First-principles data

r²SCANh gives HfTiO4 (space group I41/amd) (on the lattice of HfSiO4) a theoretical bandgap of 5.48 eV. Measurements on HfTiO4 (orthorhombic, Pbcn) find an optical gap of 3.42 eV (nanostructure, nanocrystalline sputtered film, allowed indirect transition, optical transmission).